{"formula": "W3Ta5(110) surface", "sg": "P4/mmm", "case": "9.1 Å thick", "xc": "PBEsol", "D(E) averaged from about 0.2 eV below to about 0.2 eV above EF [states/eV per atom]": 0.914}
{"formula": "NiPt2Ti3Si3", "sg": "P3m1", "xc": "PBEsol", "bulk elastic modulus [GPa]": 175}